Computed values

| compound | case | method | remark | E_a(vacancy hop) − E_a(Ta self-hop), from barrier difference minus vacancy binding [eV] |
|---|---|---|---|---|
| Nb-for-Ta substitution in amorphous Ir45Ta55 | averaged over sites | r²SCAN | this method missed its lab check; a learned potential made the glass; only 2 sites gave a value; sites were chosen for an easy hop of the host's atom | -0.18 |